First-principles data

crystal  space group  system  functional  result
tantalum disilicide  P6_222, no. 180  Mn_Ta at the (0001) stacking fault, displacement vector 1/6[2-1-10]  r²SCAN  Bader charge of Mn (on the site nearest the fault plane) 0.46 e; distance from Mn to its nearest atom (on the site nearest the fault plane) 2.569 Å; Bader charge of Mn (far from the fault) 0.47 e; distance from Mn to its nearest atom (far from the fault) 2.549 Å; relaxation volume (far from the fault) -4.7 Å³
niobium(III) nitride  P-6m2, no. 187  Mn substitutional on Nb  r²SCAN  Bader charge of Mn 0.97 e; magnetic moment of Mn 3.38 μB; relaxation volume -2.3 Å³; shortest Mn-N distance 2.28 Å; shortest Mn-Nb distance 2.83 Å